Calculated properties

* amorphous HfO2 surface with OH at an areal density of 6.7 nm⁻², N atom (bonded to 2 C and Zr; accepting an H bond from O) of intact adsorbed Zr(NMe2)4, coverage 0.84 per nm²: r2SCAN+rVV10 (remark: one small patch, and a learned potential made the glass; at best metastable, as a reacted form is lower; a bond of the surface opens) min. N-C bond distance 1.45 angstrom, largest bond length d(N–C) 1.46 angstrom, bonded N–Zr distance 2.09 angstrom, H···A hydrogen-bond length (accepted from O) 1.90 angstrom, height above the topmost non-hydrogen atom of the adsorbate-free surface 1.2 angstrom
* Mo(110), with half a layer of O in threefold hollows (2×1), N atom (bonded to 2 C and Zr, and to Mo of the surface) of intact adsorbed Zr(NMe2)4, coverage 0.89 per nm²: r2SCAN+rVV10 (remark: partly dissociated, with a bond stretched by over 18%) min. N-C bond distance 1.47 angstrom, largest bond length d(N–C) 1.48 angstrom, bonded N–Zr distance 2.28 angstrom, adsorbate–surface N–Mo bond length 2.29 angstrom, height above the topmost non-hydrogen atom of the adsorbate-free surface 1.3 angstrom
* amorphous SiO2 surface with OH at an areal density of 4.1 nm⁻², N atom (bonded to 2 C and Zr; one of 3 alike) of intact adsorbed Zr(NMe2)4, coverage 0.69 per nm²: r2SCAN+rVV10 (remark: one small patch, and a learned potential made the glass; the surface is metastable, as it has a lower form; at best metastable, as a reacted form is lower) min. N-C bond distance 1.44 angstrom, largest bond length d(N–C) 1.45 angstrom, bonded N–Zr distance 2.05 angstrom, height above the topmost non-hydrogen atom of the adsorbate-free surface 2.4 angstrom